amorphous hydrogenated silicon carbonitride (a-SiCN:H) containing 21 at.% hydrogen (Si46N32C26H28 model), one NH3 molecule, most stable site in a single supercell, center 0.46 Å from the nearest unperturbed host atom, shortest guest–host distance d(H–N) = 1.43 Å
functional: r2SCAN on r2SCAN+rVV10 geometries
remark: not checked against measurements; the glass is a bond-switching model; bonds of the glass change; for the intact gas, which may also react with the glass; counted from a lower form of the glass
E(host + dissolved gas) − E(host) − E(free gas): -0.61 eV

Pd in Fm-3m, O trapped at a vacancy, O next to 3 Pd, including the vacancy's formation, O taken from O2 gas
functional: RPBE on rescaled r2SCAN geometries
remark: not checked against measurements; run without spin, though r2SCAN would give the crystal moments
solution energy without ZPE correction: 1.21 eV
E_sol incl. r2SCAN ZPE: 1.23 eV

Ge_i in amorphous SiO2, charge 0 e, most stable site in each amorphous cell, cell-averaged
functional: r2SCAN+rVV10 on r2SCAN geometries
remark: not checked against measurements; a learned potential made the glass
heat of solution relative to bulk Ge: 2.56 eV
solution energy relative to a free Ge atom: -1.50 eV

an extra In atom in amorphous SiO2 of low density, charge +1, Fermi level at mid-gap, mean over cells' lowest sites
functional: DD-PBE0 on r2SCAN geometries
remark: not checked against measurements; the glass is a bond-switching model
solution energy relative to a free In atom: -2.46 eV

titanium aluminum nitride (TiAlN2) in I4_1/amd, tungsten incorporated on the titanium sublattice, ordered phase of the alloy
functional: PBEsol on r2SCAN geometries
remark: not checked against measurements
E_sol(W), μ_W = E_bulk(W), μ_Ti = E_bulk(Ti): 3.12 eV

Ta in Im-3m, substitutional ruthenium atom
functional: PBEsol on r2SCAN geometries
remark: not checked against measurements
heat of solution of Ru from bulk ruthenium: -1.05 eV

RuAl intermetallic in Pm-3m, N bound to the Al vacancy, N coordination: 1 Al + 4 Ru, one Ru shifted from Ru site to Al site, includes vacancy creation, reference states: gaseous N2 for N, pure element for removed Al
functional: r2SCAN
remark: not checked against measurements
solution energy without ZPE correction: 3.79 eV
solution energy E_sol including zero-point energy: 3.83 eV

W in Im-3m, chlorine at an interstitial site, most stable position, Cl coordination: 4 W, Cl source: Cl2(g)
functional: r2SCAN+rVV10 on rescaled r2SCAN geometries
remark: not checked against measurements
solution energy without ZPE correction: 8.30 eV
E_sol incl. r2SCAN ZPE: 8.37 eV

NiAl intermetallic in Pm-3m, Br bound to the Al vacancy, Br adjacent to 8 Ni and 6 Al, including the cost of creating the vacancy, HBr as Br source with H2 as by-product, elemental reservoir for the removed Al
functional: r2SCAN
remark: not checked against measurements
solution energy without ZPE correction: 5.12 eV
solution energy E_sol including zero-point energy: 5.11 eV

an extra Al atom in amorphous silicon oxycarbide with 9% C and no H, charge +1, Fermi level at mid-gap, mean over cells' lowest sites
functional: r2SCAN+rVV10 on r2SCAN geometries
remark: not checked against measurements; the glass is a bond-switching model; the glass settled further in some cells
heat of solution relative to bulk Al: 0.46 eV
solution energy relative to a free Al atom: -3.28 eV

tantalum nitride (Ta2N) in P-31m, cobalt incorporated on the nitrogen sublattice, lowest-energy inequivalent site
functional: optB86b-vdW on r2SCAN geometries
remark: not checked against measurements
E_sol(Co) vs. bulk Co and N2: 5.64 eV

Si4O5N2 with an amorphous structure, one Cl2 molecule, most stable site in a single supercell, center 2.89 Å from the nearest unperturbed host atom, shortest guest–host distance d(Cl–O) = 3.02 Å
functional: PBE0-D3(BJ) on r2SCAN+rVV10 geometries
remark: not checked against measurements; a learned potential made the glass; for the intact gas, which may also react with the glass
E(host + dissolved gas) − E(host) − E(free gas): -0.49 eV

SiO2 glass of ordinary density modelled by the bond-switching method, one H2O molecule, most stable site in a single supercell, center 2.32 Å from the nearest unperturbed host atom, shortest guest–host distance d(H–O) = 1.85 Å
functional: r2SCAN+rVV10
remark: not checked against measurements; the glass is a bond-switching model
E(host + dissolved gas) − E(host) − E(free gas): -0.61 eV
solution-energy zero-point correction ΔE_ZPE: 0.14 eV

CuAl2 intermetallic in I4/mcm, rhodium incorporated on the copper sublattice, chemical potentials bounded by the elemental phases or spontaneous vacancy formation, competing compounds not considered
functional: PBEsol on r2SCAN geometries
remark: not checked against measurements
Rh impurity formation energy in the Cu-rich limit, referenced to bulk Rh: -1.53 eV
Rh impurity formation energy in the Al-rich limit, referenced to bulk Rh: -2.05 eV

niobium boride (NbB2) in P6/mmm, cobalt at an interstitial site
functional: RPBE on r2SCAN geometries
remark: not checked against measurements; it pushes an atom of B off its site
heat of solution of Co from bulk cobalt: 4.40 eV

molybdenum silicide (Mo3Si) in Pm-3n, H bound to the Si vacancy, H coordinated by 3 Mo, vacancy formation energy included, H referenced to H2 gas and removed Si to elemental Si
functional: RPBE on rescaled r2SCAN geometries
remark: not checked against measurements
solution energy without ZPE correction: 3.33 eV
E_sol incl. r2SCAN ZPE: 3.36 eV

Nb in Im-3m, copper at an interstitial site
functional: RPBE on r2SCAN geometries
remark: not checked against measurements
heat of solution of Cu from bulk copper: 2.85 eV

organosilicate glass (SiCOH) with two methyl groups to three Si (modelled as Si27C18O45H54), one N2 molecule, at one cell's lowest site, centred 3.12 Å from the nearest atom of the undisturbed glass, closest contact N to H 2.66 Å
functional: rev-vdW-DF2 on r2SCAN+rVV10 geometries
remark: not checked against measurements; the glass is a bond-switching model
E(host + dissolved gas) − E(host) − E(free gas): -0.25 eV

TaC in Fm-3m, interstitial Ge
functional: r2SCAN
remark: not checked against measurements; it pushes an atom of C off its site
heat of solution of Ge from bulk germanium: 9.24 eV

titanium nitride (Ti2N) in P4_2/mnm, gold incorporated on the titanium sublattice, chemical potentials bounded by the elemental phases or spontaneous vacancy formation, competing compounds not considered
functional: optB86b-vdW on r2SCAN geometries
remark: not checked against measurements
Au impurity formation energy in the Ti-rich limit, referenced to bulk Au: 3.93 eV
Au impurity formation energy in the N-rich limit, referenced to bulk Au: 1.75 eV

Ru_i in amorphous La2O3, in charge state +3, EF = (E_VBM + E_CBM)/2, averaged over the most favourable site per cell
functional: r2SCAN+rVV10 on r2SCAN geometries
remark: not checked against measurements; a learned potential made the glass; the glass settled further in some cells
heat of solution relative to bulk Ru: 0.91 eV
solution energy relative to a free Ru atom: -5.76 eV

Ti in P6_3/mmc, silver at an interstitial site
functional: optB86b-vdW on r2SCAN geometries
remark: not checked against measurements; it pushes an atom of Ti off its site
heat of solution of Ag from bulk silver: 2.57 eV

Al_i in amorphous Ir45Ta55, atom relaxed after insertion at the largest voids, unweighted mean over sites
functional: r2SCAN
remark: not checked against measurements; a learned potential made the glass
heat of solution relative to bulk Al: -0.54 eV
E_sol at the TS of the minimum-barrier hop (vs. bulk Al): 0.96 eV

amorphous SiBCN with 8% H (modelled as Si28B24N54C8H10), one triplet O2 molecule, at one cell's lowest site, centred 2.66 Å from the nearest atom of the undisturbed glass, closest contact O to H 2.27 Å
functional: r2SCAN on r2SCAN+rVV10 geometries
remark: not checked against measurements; the glass is a bond-switching model; the search can miss sites where the gas takes an electron or reacts; another electronic state may be lower; a lower site may be missing
E(host + dissolved gas) − E(host) − E(free gas): -0.13 eV

TiAl intermetallic in P4/mmm, hydrogen at an interstitial site, energetically preferred site, H with 2 Al and 4 Ti neighbors, referenced to H2 gas
functional: RPBE on rescaled r2SCAN geometries
remark: not checked against measurements; run without spin, though r2SCAN would give the crystal moments
solution energy without ZPE correction: 0.09 eV
E_sol incl. r2SCAN ZPE: 0.12 eV

In_i in amorphous Al3O3N, in charge state +1, EF = (E_VBM + E_CBM)/2, averaged over the most favourable site per cell
functional: DD-PBE0 on r2SCAN geometries
remark: not checked against measurements; a learned potential made the glass
solution energy relative to a free In atom: -0.67 eV

TiAl3 intermetallic in I4/mmm, Cl bound to the Al vacancy, energetically preferred Al site, Cl adjacent to 4 Ti and 8 Al, includes forming the vacancy, Cl2 gas as the chlorine source, removed atom going to pure aluminum
functional: r2SCAN
remark: not checked against measurements
solution energy without ZPE correction: 1.30 eV
solution energy E_sol including zero-point energy: 1.33 eV

interstitial Sc atom in amorphous hydrogenated silicon carbonitride, a-SiCN:H, containing 39 at.% H, in charge state +1, EF = (E_VBM + E_CBM)/2, averaged over the most favourable site per cell
functional: PBEsol on r2SCAN geometries
remark: not checked against measurements; the glass is a bond-switching model
heat of solution relative to bulk Sc: -0.73 eV
solution energy relative to a free Sc atom: -5.26 eV

interstitial Y atom in amorphous hydrogenated silicon nitride, a-SiN:H, containing 20 at.% H, in charge state +1, EF = (E_VBM + E_CBM)/2, averaged over the most favourable site per cell
functional: DD-PBE0 on r2SCAN geometries
remark: not checked against measurements; the glass is a bond-switching model
solution energy relative to a free Y atom: -6.20 eV

molybdenum carbide (Mo2C) in Pbcn, ruthenium incorporated on the molybdenum sublattice, chemical potentials bounded by the elemental phases or spontaneous vacancy formation, competing compounds not considered
functional: r2SCAN
remark: not checked against measurements
Ru impurity formation energy in the Mo-rich limit, referenced to bulk Ru: 0.83 eV
Ru impurity formation energy in the C-rich limit, referenced to bulk Ru: 0.57 eV

interstitial Co atom in amorphous hydrogenated silicon carbonitride, a-SiCN:H, containing 39 at.% H, in charge state +3, EF = (E_VBM + E_CBM)/2, averaged over the most favourable site per cell
functional: PBEsol on r2SCAN geometries
remark: not checked against measurements; the glass is a bond-switching model; charge or spin leaves the guest in some cells; the glass settled further in some cells; this method may prefer other sites
heat of solution relative to bulk Co: 7.44 eV
solution energy relative to a free Co atom: 1.62 eV

ruthenium silicide (RuSi) in Pm-3m, S bound to the Si vacancy, S adjacent to 8 Ru and 5 Si, including the cost of creating the vacancy, H2S as S source with H2 as by-product, elemental reservoir for the removed Si
functional: r2SCAN+rVV10 on rescaled r2SCAN geometries
remark: not checked against measurements
solution energy without ZPE correction: 2.69 eV
E_sol incl. r2SCAN ZPE: 2.59 eV